Computed values

CsCl-type NiAl(110) with an ordered adlayer of one H atom per primitive surface cell (single primitive cell in the surface plane, no lateral supercell) was studied in DFT (r2SCAN) (remark: not checked against measurements; the layer's order was imposed; the layer has no moiré or disorder to scatter from), where its fraction of electrons reflected into another band equals 0.11. Within harmonic transition-state theory on optB88-vdW//rev-vdW-DF2, the surface reaction CHNH* → CNH* + H* on the Si-terminated PtSi(011) surface (axes b < a < c) (remark: the same calculation in rev-vdW-DF2 missed its lab check on barriers) is found to have a log10 of the forward rate constant in s⁻¹ (200 °C) of 0.8, a log10 of the forward rate constant in s⁻¹ (300 °C) of 3.2, a log10 of the forward rate constant in s⁻¹ (400 °C) of 4.9 and a log10 of the backward rate constant in s⁻¹ (300 °C, per site at unit coverages) of 5.2. Within HSE06-D3(BJ)//r²SCAN+rVV10, a full inhibitor layer of isopropanol (bound by iPrOH → C3H7O* + H*, opening a bond of the surface) on OH-terminated amorphous SiO2 (4.1 OH nm⁻²) (inhibitor coverage 1.4 nm⁻² (molecules), 1.45 nm² cell) (remark: r2SCAN+rVV10 missed its lab check on layers' densities and losses; one more molecule would fit; one patch of a glass that a learned potential made; sensitive to the site; the layer with a gap isn't in its best packing; the slab has a lower form; this layer may not form) is found to have a reaction energy of putting back the most weakly held molecule of -2.12 eV. Within DFT (r2SCAN), a substitutional Re impurity at the Hf site in monoclinic HfO2 (total spin moment of 3 μB in the 0 charge state and 2 μB in the -1 charge state) is found to have a mass-weighted displacement ΔQ between the charge states (0/-1) of 1.56 amu^½ Å and a largest displacement of an atom between the charge states (0/-1) of 0.15 Å. A Zn atom (bonded to 4 O; 3.78 Å from the defect) at an O vacancy holding one H (charge -1; as H on metal; the missing O was bonded to 2 Ga and 2 Zn; nearest metals Ga at 1.3 Å, Zn at 1.8 Å, Zn at 2.1 Å, Zn at 3.2 Å and Zn at 3.4 Å) in amorphous Ga-Zn-O with Ga:Zn = 1:1 was studied in LAK on r²SCAN geometries (remark: such values missed their lab check; a learned potential made the glass; metals trap two of the electrons, and in HSE06 such forms are almost never as stable as charge +1), where its quadrupole coupling C_Q of ⁶⁷Zn equals 17.2 MHz. Within DD-r²SCAN, a Si vacancy defect in zinc-blende Si0.5Ge0.5 (ordered compound, not a random alloy, M_tot(q = +1) = 1 μB, M_tot(q = 0) = 0 μB) (remark: the spin is unsure; a lower electronic state was found; from an extrapolated curve; such values missed their lab check) is found to have a relaxation energy (charge +1, from the geometry of charge 0) of 0.19 eV and a Huang Rhys factor (charge +1, from the geometry of charge 0) of 23. Within DFT (r2SCAN), the Ta-decorated (11-23)[1-100] symmetric tilt grain boundary in hcp Ru (substituted for Ru, areal solute concentration 3.63 atoms/nm²) is found to have a shortest Ta-Ru distance of 2.66 Å, a Bader charge of the Ta solute of 1.40 e and an expansion normal to the boundary, relative to the clean one of 0.08 Å. Within DFT-LDA, wurtzite AlN with La on 25% of the cation sites, with the dopants filling adjacent basal planes in turn (stress-free, Al36La12N48 cell, lowest unconstrained path found for polarization reversal in 48 formula units) (remark: not checked against measurements; the path passes a structure below both polar states) is found to have a switching barrier of 72.4 meV per formula unit. gaseous B(CF3)3 (name: tris(trifluoromethyl)borane) was studied in PBE0-D3(BJ)//ωB97X-D3(BJ), where its vertical ionization energy equals 13.00 eV. Within r²SCAN+rVV10, N2H4 adsorbed on amorphous Al2O3 with 7.2 F per nm² (molecular adsorbate, areal density 0.90 nm⁻²) (remark: one small patch, and a learned potential made the glass; the surface is metastable, as it has a lower form) is found to have a deformation energy of the surface of 0.44 eV, a deformation energy of the adsorbate of 0.01 eV, an interaction energy of the deformed adsorbate and surface of -2.34 eV, a nonlocal dispersion term of the adsorption energy of -0.16 eV, a zero-point energy change on adsorption of 0.11 eV and a highest harmonic wavenumber of the adsorbate of 3536 cm-1. the aqueous conversion of [Co(C3H6NO2)(H2O)4]⁺ (octahedral, quartet, ligand bound by 1 amine N and 1 carboxyl O) to [Co(C3H7NO2)(OH)(H2O)4]⁺ (octahedral, quartet, ligand bound by 1 carboxyl O, protonated at amine N) (balanced by liquid water; ligand, in any protonation state: β-alaninate) was studied in LC-ωPBE-D3(BJ)/SMD//B3LYP-D4 with no outer waters (remark: not checked against measurements), where its standard Gibbs energy change at 25 °C equals 37.0 kJ/mol. A substitutional Ti impurity at the Hf site in ordered Hf0.5Zr0.5O2 (space group #7) (polar orthorhombic phase, Hf and Zr in alternate (001) planes, charge +2, spin 1, about C1 symmetry, nucleus: O with 1 Ti at 1.90 Å, 1 Zr at 2.25 Å and 1 Hf at 2.53 Å, 2.75 Å from the atom with the most spin) was studied in hybrid DFT (HSE06) (remark: a lower, rearranged state exists), where its net p spin on the atom (in its PAW sphere) equals 0.407 electrons. A Ga atom (bonded to 4 O at 1.82 to 1.89 Å) in amorphous Ga-Zn-O with Ga:Zn = 1:2 (melt-quench model no. 2, without defects) was studied in r²SCAN with semicore states (remark: such values missed their lab check; a learned potential made the glass), where its quadrupole coupling C_Q of ⁷¹Ga equals -12.3 MHz. Within r²SCAN ΔSCF, an O atom (neighbours Ga at 1.84 Å (which has 4 O), Ga at 1.88 Å (4 O), Ga at 1.95 Å (5 O); 2.58 Å from the defect) at interstitial H (charge -1; as H on metal; nearest metals Ga at 1.6 Å, Ga at 2.5 Å, Ga at 2.6 Å, Ga at 2.8 Å and Ga at 3.7 Å) in am-Ga2O3 (remark: not checked against measurements; a learned potential made the glass; usually not the lowest form at this charge; includes a lasting rearrangement of the glass; without the cell's charged background, about 0.2 eV higher per unit of positive charge) is found to have a core-level O 1s binding-energy shift (relative to its element's mean in the defect-free film) of 0.14 eV. the gas-phase reaction POCl3 + H2O → POCl2(OH) + HCl was studied in transition-state theory on ωB97M(2)//PBE0-D3(BJ) (remark: not checked against measurements; the barrier from the reactants' complex may be much higher), where its log10 of the rate per molecule in s⁻¹ under 100 Pa of the co-reactant (200 °C) equals -15.1, its log10 of the rate per molecule in s⁻¹ under 100 Pa of the co-reactant (300 °C) equals -12.0 and its log10 of the rate per molecule in s⁻¹ under 100 Pa of the co-reactant (400 °C) equals -9.8. Within B2GP-PLYP-D3(BJ)//ωB97X-D3(BJ), the gas-phase dissociative electron attachment e⁻ + W(OMe)3 → W(OMe)2 + OCH3⁻ (remark: not checked against measurements; a ground state's spin is unsure) is found to have a thermochemical threshold energy at 0 K of 2.18 eV. the gas-phase reaction Zr(nBu)(NMe2)3 → Zr(NMe2)3 + nBu was studied in a collision-limit estimate on CCSD(T)//PBE0-D3(BJ) (remark: not checked against measurements), where its log10 of an upper bound on the high-pressure rate constant in s⁻¹ (200 °C) equals -12.1, its log10 of an upper bound on the high-pressure rate constant in s⁻¹ (300 °C) equals -6.5 and its log10 of an upper bound on the high-pressure rate constant in s⁻¹ (400 °C) equals -2.5. aqueous-phase scission of the silicon–germanium bond in Si(GeH3)(OH)2-GeH3 (a molecular model for SiGe) by the HF2⁻ ion (explicit solvation by 3 further H2O, 1 mol dm⁻³ etchant, by an associative mechanism) was studied in ωB97M-V/SMD//B3LYP-D4 (remark: this method missed its lab check), where its electronic energy of the product complex relative to the separated reactants equals -154.8 kJ/mol. Within DFT (PBEsol), BaAl2Si2 (space group #139) (cell and coordinates from the r²SCAN meta-GGA) is found to have a mean Fermi velocity of 6.47 ×10⁵ m/s. Within r²SCAN+rVV10, a freestanding (100)-oriented Hf0.5Zr0.5O2 thin film 6 cation layers thick, cut from the ferroelectric orthorhombic Pca2_1 phase (polar axis c, Hf and Zr in alternate planes, 1×2 cell, bare, doped with 1 La for Hf and 1 interstitial H per 51 Å² cell, dopants in the second cation layer at the face with the lower vacuum level before doping) (remark: not checked against measurements; includes a move of the H to the surface) is found to have a solution energy (taking up hexagonal La2O3 and H2O and giving off monoclinic HfO2) of -0.372 eV per La and a change on doping in the vacuum-level step (face with the higher vacuum level before doping minus face with the lower vacuum level before doping) of 0.74 eV. ZnO (P63mc) with Br on 6.25% of the O sites (2.6×10²¹ cm⁻³) (periodic array of neutral dopants, at the undoped r2SCAN lattice, no spin-orbit coupling) was studied in DFT (r2SCAN) (remark: the same calculation in HSE06 missed its lab check), where its optical effective mass of the electrons equals 0.591 m_e and its unscreened plasma energy equals 2.48 eV. An In atom (bonded to 6 O at 2.04 to 2.45 Å) in am-InGaZnO4 (melt-quench model no. 4, without defects) was studied in LAK on r²SCAN geometries (remark: such values missed their lab check, which had only other elements; a learned potential made the glass), where its quadrupole coupling C_Q of ¹¹⁵In equals 73 MHz. the symmetric tilt grain boundary (3 3 10)[1-10] of C11b-type WSi2 was studied in PBEsol + spin-orbit coupling + Landauer transport (remark: the same calculation in r2SCAN missed its lab check on pure metals' clean boundaries; sensitive to the cell, as the crystal has few channels), where its specific resistance equals 8.85 fΩ m², its mean electron reflection probability equals 58.8 % and its Landauer conductance per area equals 0.06645 ×10¹⁵ S/m². Within transition-state theory on r²SCAN+rVV10, Mo(CO)6 adsorbed on a full inhibitor layer of butanoic acid (bound by nPrCOOH + NH2* → C4H7O2* + NH3; 4.3 per nm²) on a-Si3N4 with 4.3 NH2/nm² and 4.3 NH/nm² (in-plane cell area 1.16 nm², pressure of the gas 10 Pa) (remark: not checked against measurements; one patch of a glass that a learned potential made; the slab has a lower form; with estimated vibrations) is found to have a log10 of the equilibrium fractional coverage by the intact molecule, ignoring reactions (250 °C) of -8.4.